First-principles data

formula; symmetry; case; functional; remark; result
Sc4GaC2Sb; P-6m2, hexagonal; -; vdW-DF3-opt2; doubtful: it includes the strain energy of another functional's geometry; formation energy -0.73 eV/atom
Ru4FeGa5; P4/mmm; (110) surface, 8.4 Å film; GGA-PBEsol; -; "electronic DOS in a window of about ±0.2 eV centered on the Fermi energy 0.906 states/eV per atom; spin polarization around the Fermi energy -3.20 %; max. atomic spin moment m_s 2.397 μ_B"